Simulation summary

aluminum in Fm3̄m, complex of substitutional Cu_Al with off-centre S_Al, cell with 108 lattice sites, actual separation 4.34 Å, nominal site separation 3.99 Å, no bridging host atom, S 3-fold coordinated to Al by RPBE on rescaled r2SCAN geometries (remark: the same calculation in r2SCAN missed its lab check on indium's pairs in Cu and Ag; takes r2SCAN's k-mesh correction, which is too large for this functional; may include binding to the vacancy beside S; may not be converged with the k-mesh) -> binding energy Eb (positive values indicate an attractive interaction) 0.036 eV
single Mo atom on freestanding 1T-SnS₂ monolayer with two S vacancies at nearest sites on opposite faces by rev-vdW-DF2 on r2SCAN+rVV10 geometries (remark: the same calculation in r2SCAN+rVV10 missed its lab check; a lower state that displaces an atom of the sheet isn't counted) -> binding energy at the most stable site, relative to the free atom (positive = bound) 5.62 eV, energy relative to an adatom on the pristine sheet at its deepest site -0.88 eV
one Y atom on free-standing monolayer 1T-SnS2 with one S vacancy in the upper face by r2SCAN+rVV10 (remark: this method missed its lab check) -> binding energy at the most stable site, relative to the free atom (positive = bound) 8.10 eV, energy at the top of the pass-through barrier, relative to the atom far from the sheet -5.37 eV, energy at the most stable site relative to bulk Y -3.76 eV, energy at the through-sheet saddle point with respect to bulk yttrium -1.03 eV, energy relative to an adatom on the pristine sheet at its deepest site -2.19 eV, saddle-point energy for permeation through the sheet, relative to an adatom on the pristine sheet 0.53 eV
single Pd atom on free-standing monolayer 1H-MoTe₂ with one Te of the top layer substituted by O by rev-vdW-DF2 on r2SCAN+rVV10 geometries (remark: the same calculation in r2SCAN+rVV10 missed its lab check) -> binding energy at the most stable site, relative to the free atom (positive = bound) 2.52 eV, energy at the top of the pass-through barrier, relative to the atom far from the sheet -1.10 eV, energy relative to an adatom on the pristine sheet at its deepest site 0.01 eV, saddle-point energy for permeation through the sheet, relative to an adatom on the pristine sheet 1.43 eV
single V atom on freestanding 1T-SnS₂ monolayer with two S vacancies at nearest sites on opposite faces by HSE06+rVV10 on r2SCAN+rVV10 geometries (remark: the same calculation in r2SCAN+rVV10 missed its lab check; a lower state that displaces an atom of the sheet isn't counted) -> binding energy at the most stable site, relative to the free atom (positive = bound) 4.97 eV, energy relative to an adatom on the pristine sheet at its deepest site -0.92 eV
copper in Fm3̄m, pair of substitutional phosphorus atoms on the Cu sublattice, 4.42 Å pair in a 108-site cell, parent sites 4.37 Å apart, 2 host atoms common to both first shells by PBEsol on rescaled r2SCAN geometries (remark: the same calculation in r2SCAN missed its lab check on indium's pairs in Cu and Ag) -> binding energy Eb (positive values indicate an attractive interaction) -0.040 eV
single-atom Ru on a free-standing graphene monolayer with a C divacancy by r2SCAN+rVV10 (remark: this method missed its lab check) -> binding energy at the most stable site, relative to the free atom (positive = bound) 7.76 eV, energy at the top of the pass-through barrier, relative to the atom far from the sheet -6.35 eV, energy at the most stable site relative to bulk Ru -1.09 eV, energy at the through-sheet saddle point with respect to bulk ruthenium 0.32 eV, energy relative to an adatom on the pristine sheet at its deepest site -6.32 eV, saddle-point energy for permeation through the sheet, relative to an adatom on the pristine sheet -4.92 eV
one Mn atom on free-standing graphene with a single C vacancy under 2% biaxial tensile strain by RPBE on r2SCAN+rVV10 geometries (remark: the same calculation in r2SCAN+rVV10 missed its lab check) -> binding energy at the most stable site, relative to the free atom (positive = bound) 6.09 eV, energy at the top of the pass-through barrier, relative to the atom far from the sheet -3.82 eV
one Cu atom on free-standing pristine graphene, at 2% biaxial tension by HSE06+rVV10 on r2SCAN+rVV10 geometries (remark: the same calculation in r2SCAN+rVV10 missed its lab check) -> binding energy at the most stable site, relative to the free atom (positive = bound) 0.31 eV, energy at the top of the pass-through barrier, relative to the atom far from the sheet 8.65 eV
one Cs atom on free-standing monolayer 1H-MoSe2 with two Se vacancies, one in each face and as close as they can be by rev-vdW-DF2 on r2SCAN+rVV10 geometries (remark: the same calculation in r2SCAN+rVV10 missed its lab check) -> binding energy at the most stable site, relative to the free atom (positive = bound) 2.55 eV, energy at the top of the pass-through barrier, relative to the atom far from the sheet 3.16 eV, energy relative to an adatom on the pristine sheet at its deepest site -1.08 eV, saddle-point energy for permeation through the sheet, relative to an adatom on the pristine sheet 4.63 eV
single Ag adatom on free-standing graphene containing a reconstructed V2(555-777) divacancy by rev-vdW-DF2 on r2SCAN+rVV10 geometries (remark: the same calculation in r2SCAN+rVV10 missed its lab check) -> binding energy at the most stable site, relative to the free atom (positive = bound) 0.82 eV, energy at the top of the pass-through barrier, relative to the atom far from the sheet 5.10 eV, energy relative to an adatom on the pristine sheet at its deepest site -0.66 eV, saddle-point energy for permeation through the sheet, relative to an adatom on the pristine sheet 5.27 eV
single Pt atom on freestanding pristine monolayer NbS₂ in the 1H phase by r2SCAN+rVV10 on rev-vdW-DF2 geometries (remark: this method missed its lab check; noisy, as this method makes the sheet falsely magnetic) -> binding energy at the most stable site, relative to the free atom (positive = bound) 4.08 eV, energy at the top of the pass-through barrier, relative to the atom far from the sheet -1.56 eV
one Pb atom on free-standing monolayer 1H-MoS2 with one Mo vacancy by r2SCAN+rVV10 (remark: this method missed its lab check) -> binding energy at the most stable site, relative to the free atom (positive = bound) 4.07 eV, energy at the top of the pass-through barrier, relative to the atom far from the sheet -2.79 eV, energy at the most stable site relative to bulk Pb -0.97 eV, energy at the through-sheet saddle point with respect to bulk lead 0.32 eV, energy relative to an adatom on the pristine sheet at its deepest site -2.96 eV, saddle-point energy for permeation through the sheet, relative to an adatom on the pristine sheet -1.67 eV
Ni single atom on freestanding graphene with a one-hexagon pore whose 6 edge atoms are singly passivated by F by HSE06+rVV10 on r2SCAN+rVV10 geometries (remark: the same calculation in r2SCAN+rVV10 missed its lab check; a lower state that displaces an atom of the sheet isn't counted) -> binding energy at the most stable site, relative to the free atom (positive = bound) 0.92 eV, energy relative to an adatom on the pristine sheet at its deepest site -0.35 eV
individual Ru atom on a free-standing 1H-MoS₂ membrane with a hole of one Mo atom and the six S atoms bonded to it by RPBE on r2SCAN+rVV10 geometries (remark: the same calculation in r2SCAN+rVV10 missed its lab check; includes a lasting relaxation of the sheet; the empty opening is metastable) -> binding energy at the most stable site, relative to the free atom (positive = bound) 6.59 eV, energy relative to an adatom on the pristine sheet at its deepest site -4.33 eV
one In atom on free-standing single-layer 1H-MoS₂ with a lone substitutional Nb on one Mo position by rev-vdW-DF2 on r2SCAN+rVV10 geometries (remark: the same calculation in r2SCAN+rVV10 missed its lab check) -> binding energy at the most stable site, relative to the free atom (positive = bound) 3.18 eV, energy at the top of the pass-through barrier, relative to the atom far from the sheet 4.93 eV, energy relative to an adatom on the pristine sheet at its deepest site -1.91 eV, saddle-point energy for permeation through the sheet, relative to an adatom on the pristine sheet 6.20 eV